DFT results

We ran r²SCAN + SOC on electron transport in tetragonal ordered Hg$_{0.5}$Zn$_{0.5}$S in I-42d and found that its Seebeck coefficient (1e+18 cm⁻³ doping, 600 K) is -318 μV K⁻¹, its Seebeck coefficient (1e+19 cm⁻³ doping, 600 K) is -144 μV K⁻¹ and its Seebeck coefficient (1e+20 cm⁻³ doping, 600 K) is -47 μV K⁻¹.